Formula & Method & Remark & Result \\
\hline
bulk diffusion of Mg in Al & PBEsol & the same calculation in r2SCAN missed its lab check & substitutional Mg energy relative to the most stable Mg site there 0.00 eV; energy of substitutional Mg paired with an Al-site vacancy, relative to the lowest-energy Mg state there 0.75 eV \\
Mg diffusion along the (11-22)[1-100] symmetric tilt grain boundary in hcp Ru & PBEsol & the same calculation in r2SCAN missed its lab check & substitutional Mg energy relative to the most stable Mg site there 0.00 eV; energy of substitutional Mg paired with an Ru-site vacancy, relative to the lowest-energy Mg state there 2.05 eV \\
lattice diffusion of Mg in fcc Ir & RPBE & the same calculation in r2SCAN missed its lab check & substitutional Mg energy relative to the most stable Mg site there 0.00 eV; energy of substitutional Mg paired with an Ir-site vacancy, relative to the lowest-energy Mg state there 1.51 eV \\